compound & case & theory & remark & result \\
\hline
amorphous SiO2 surface with an OH density of 4.1 nm⁻² & reaction O-H* + HfCpCl3 → O-Hf(C5H5)Cl2* + HCl (HfCpCl3 = trichloro(cyclopentadienyl)hafnium), 1.45 nm² cell, gas at 10 Pa & transition-state theory on ωB97M-V//r2SCAN+rVV10 & r2SCAN+rVV10 missed its lab check on sticking probabilities; a lower path may exist; one patch of a glass that a learned potential made; the slab has a lower form & log10 of the net rate per site in s⁻¹ at 150 °C, ignoring competing reactions 2.1; log10 of the net rate per site in s⁻¹ at 250 °C, ignoring competing reactions 1.3; log10 of the net rate per site in s⁻¹ at 350 °C, ignoring competing reactions 0.7; log10 of the net rate per site in s⁻¹ at 450 °C, ignoring competing reactions 0.3 \\
clean W(110) & reaction SiH3(NiPr2) → SiH3* + NiPr2* (SiH3(NiPr2) = (diisopropylamino)silane) at a full inhibitor layer of butanethiol (bound by BuSH → C4H9* + S* + ½ H2; 2.7 per nm²), 1.48 nm² cell, gas at 10 Pa & transition-state theory on rev-vdW-DF2//r2SCAN+rVV10 & not checked against measurements; an unconfirmed saddle; the inhibitors move aside, over an unknown barrier; the product can fall back, so it assumes a further step that takes 1 s; with estimated vibrations & log10 of the net rate per site in s⁻¹ at 150 °C, ignoring competing reactions -19.9; log10 of the net rate per site in s⁻¹ at 250 °C, ignoring competing reactions -18.7; log10 of the net rate per site in s⁻¹ at 350 °C, ignoring competing reactions -18.1 \\
amorphous HfO2 with 6.7 OH per nm² & reaction O-H* + Hf(NEtMe)4 → O-Hf(NEtMe)3* + HNEtMe (Hf(NEtMe)4 = tetrakis(ethylmethylamido)hafnium) at a full inhibitor layer of aniline (bound by aniline + OH* → C6H6N* + H2O; 4.2 per nm²), less one molecule per cell,, 1.19 nm² cell, gas at 10 Pa & transition-state theory on HSE06-D3(BJ)//r2SCAN+rVV10 & not checked against measurements; a surface atom is drawn up, over an unknown barrier; an unconfirmed saddle; crowded by its periodic images; one patch of a glass that a learned potential made; with estimated vibrations & log10 of the net rate per site in s⁻¹ at 150 °C, ignoring competing reactions -10.1; log10 of the net rate per site in s⁻¹ at 250 °C, ignoring competing reactions -8.9; log10 of the net rate per site in s⁻¹ at 350 °C, ignoring competing reactions -8.1 \\
amorphous Si3N4 surface with 4.3 NH2 nm⁻² and 4.3 NH nm⁻² & reaction N-H* + Mo(NtBu)2(NMe2)2 → N-Mo(NtBu)2(NMe2)* + HNMe2 (Mo(NtBu)2(NMe2)2 = bis(tert-butylimido)bis(dimethylamido)molybdenum) at a full inhibitor layer of acetylacetone (enol) (bound by Hacac + NH2* → C5H7O2* + NH3; 3.4 per nm²), 1.16 nm² cell, gas at 10 Pa & transition-state theory on ωB97M-V//r2SCAN+rVV10 & not checked against measurements; crowded by its periodic images; from a constrained structure, not a true saddle; its edge-sharing tetrahedra may be unusually reactive; one patch of a glass that a learned potential made; the final products' energy is unknown; the slab has a lower form; with estimated vibrations & log10 of the net rate per site in s⁻¹ at 150 °C, ignoring competing reactions -80.1; log10 of the net rate per site in s⁻¹ at 250 °C, ignoring competing reactions -65.8; log10 of the net rate per site in s⁻¹ at 350 °C, ignoring competing reactions -56.0 \\
bare TiN(100) slab & reaction [C6H13S]* + MoCl5 → Cl* + [C6H13S]MoCl4 at a full inhibitor layer of hexanethiol (bound by HexSH → C6H13S* + ½ H2; 5.6 per nm²), less one molecule per cell,, 1.78 nm² cell, gas at 10 Pa & transition-state theory on optB88-vdW//r2SCAN+rVV10 & not checked against measurements; from a constrained structure, not a true saddle; the adsorbed precursor is ionized, so this holds only at about one per cell; the products lie above the transition state; with estimated vibrations & log10 of the net rate per site in s⁻¹ at 250 °C, ignoring competing reactions 1.0; log10 of the net rate per site in s⁻¹ at 400 °C, ignoring competing reactions 0.4; log10 of the net rate per site in s⁻¹ at 550 °C, ignoring competing reactions 0.0 \\
clean Ru(0001) & reaction [CHO2]* + Hf(NMe2)4 → NMe2* + [CHO2]Hf(NMe2)3* (Hf(NMe2)4 = tetrakis(dimethylamido)hafnium) at a full inhibitor layer of HCOOH (bound by HCOOH → CHO2* + ½ H2; 7.6 per nm²), less one molecule per cell,, 1.57 nm² cell, gas at 10 Pa & transition-state theory on r2SCAN+rVV10 & not checked against measurements; from a constrained structure, not a true saddle; the product can fall back, so it assumes a further step that takes 1 s; with estimated vibrations & log10 of the net rate per site in s⁻¹ at 150 °C, ignoring competing reactions -11.6; log10 of the net rate per site in s⁻¹ at 250 °C, ignoring competing reactions -10.7; log10 of the net rate per site in s⁻¹ at 350 °C, ignoring competing reactions -11.0 \\
bare Cu(111) & reaction HfCp(NMe2)3 → C11H22HfN3* + H* (by C-H scission; HfCp(NMe2)3 = (cyclopentadienyl)tris(dimethylamido)hafnium) at a full inhibitor layer of 1-hexyne (bound by BuCCH → C6H9* + ½ H2; 6.1 per nm²), 1.48 nm² cell, gas at 10 Pa & transition-state theory on optB88-vdW//r2SCAN+rVV10 & not checked against measurements; a surface atom is drawn up, over an unknown barrier; from a constrained structure, not a true saddle; the final products' energy is unknown; with estimated vibrations & log10 of the net rate per site in s⁻¹ at 150 °C, ignoring competing reactions -50.0; log10 of the net rate per site in s⁻¹ at 250 °C, ignoring competing reactions -40.9; log10 of the net rate per site in s⁻¹ at 350 °C, ignoring competing reactions -34.7 \\
amorphous TiO2 with 4.1 OH per nm² & reaction MoOCl4 → MoOCl3* + Cl*, 1.46 nm² cell, gas at 10 Pa & transition-state theory on HSE06-D3(BJ)//r2SCAN+rVV10 & r2SCAN+rVV10 missed its lab check on sticking probabilities; a lower path may exist; one patch of a glass that a learned potential made; the product can fall back, so it assumes a further step that takes 1 s & log10 of the net rate per site in s⁻¹ at 150 °C, ignoring competing reactions 4.0; log10 of the net rate per site in s⁻¹ at 250 °C, ignoring competing reactions 1.7; log10 of the net rate per site in s⁻¹ at 350 °C, ignoring competing reactions -0.8; log10 of the net rate per site in s⁻¹ at 450 °C, ignoring competing reactions -2.7 \\
amorphous Al2O3 surface with an OH density of 7.2 nm⁻² & reaction [C4H10O3P]* + Mo(cht)(CO)3 → [C4H10O3P]Mo(cht)(CO)2* + CO (Mo(cht)(CO)3 = tricarbonyl(cycloheptatriene)molybdenum) at a full inhibitor layer of butylphosphonic acid (bound by BuPO3H2 + OH* → PC4H10O3* + H2O; 5.4 per nm²), 1.11 nm² cell, gas at 10 Pa & transition-state theory on rev-vdW-DF2//r2SCAN+rVV10 & not checked against measurements; a higher saddle may lie on the way; from a constrained structure, not a true saddle; one patch of a glass that a learned potential made; the reference layer relaxed to a lower form; the slab has a lower form; with estimated vibrations & log10 of the net rate per site in s⁻¹ at 150 °C, ignoring competing reactions -30.6; log10 of the net rate per site in s⁻¹ at 250 °C, ignoring competing reactions -25.2; log10 of the net rate per site in s⁻¹ at 350 °C, ignoring competing reactions -21.5 \\
clean Pt(111) & reaction Ru(tmm)(CO)3 → C7H5O3Ru* + H* (by C-H scission; Ru(tmm)(CO)3 = tricarbonyl(trimethylenemethane)ruthenium) at a full inhibitor layer of butanethiol (bound by BuSH → C4H9S* + ½ H2; 5.4 per nm²), less one molecule per cell,, 1.67 nm² cell, gas at 10 Pa & transition-state theory on rev-vdW-DF2//r2SCAN+rVV10 & not checked against measurements; an unconfirmed saddle; assumes that the H is carried off; with estimated vibrations & log10 of the net rate per site in s⁻¹ at 150 °C, ignoring competing reactions -12.6; log10 of the net rate per site in s⁻¹ at 250 °C, ignoring competing reactions -10.6; log10 of the net rate per site in s⁻¹ at 350 °C, ignoring competing reactions -9.2 \\
hydroxylated m-ZrO2(-111) with 4.5 bridging OH/nm² & reaction O-H* + Ru(tmm)(CO)3 → O-Ru(CO)3(tmm·H)* (Ru(tmm)(CO)3 = tricarbonyl(trimethylenemethane)ruthenium) at a full inhibitor layer of aniline (bound by aniline + OH* → C6H6N* + H2O; 2.3 per nm²), 1.33 nm² cell, gas at 10 Pa & transition-state theory on r2SCAN+rVV10 & not checked against measurements; from a constrained structure, not a true saddle; the product can fall back, so it assumes a further step that takes 1 s; the true top may be higher; with estimated vibrations & log10 of the net rate per site in s⁻¹ at 150 °C, ignoring competing reactions -15.6; log10 of the net rate per site in s⁻¹ at 250 °C, ignoring competing reactions -15.2; log10 of the net rate per site in s⁻¹ at 350 °C, ignoring competing reactions -14.9 \\
clean Mo(110) & reaction Ru(tmm)(CO)3 → C7H5O3Ru* + H* (by C-H scission; Ru(tmm)(CO)3 = tricarbonyl(trimethylenemethane)ruthenium) at a full inhibitor layer of ethanol (bound by EtOH → C2H5O* + ½ H2; 5.9 per nm²), less one molecule per cell,, 1.54 nm² cell, gas at 10 Pa & transition-state theory on optB88-vdW//r2SCAN+rVV10 & not checked against measurements; a lower path may exist; assumes that the H is carried off; from a constrained structure, not a true saddle; the inhibitors move aside, over an unknown barrier; the reference layer relaxed to a lower form; the top may be a constrained point on the way into the layer; with estimated vibrations & log10 of the net rate per site in s⁻¹ at 150 °C, ignoring competing reactions -8.1; log10 of the net rate per site in s⁻¹ at 250 °C, ignoring competing reactions -6.9; log10 of the net rate per site in s⁻¹ at 350 °C, ignoring competing reactions -6.0 \\